GaAs in F-43m, N_As at the As core of the 90° Shockley partial dislocation, Burgers vector 1/6⟨112⟩, line along ⟨110⟩, glide plane (111), core structure: glide set, with the double-period reconstruction, one defect per 16.0 Å of line by HSE06 on r²SCAN geometries (remark: not checked against measurements) → stable q (core site, EF − EV = Eg/2) 0.00 e, stable q (bulk site, EF − EV = Eg/2) 0.00 e, (0/-2) transition level above the bulk valence band maximum for the defect at the dislocation core 0.75 eV
Si in Fd-3m, Na interstitial at the 30° Shockley partial dislocation, Burgers vector 1/6⟨112⟩, line along ⟨110⟩, glide plane (111), core structure: glide set, with its core atoms paired along the line, one defect per 15.4 Å of line by HSE06 on r²SCAN geometries (remark: not checked against measurements) → stable q (core site, EF − EV = Eg/2) 1 e, stable q (bulk site, EF − EV = Eg/2) 1 e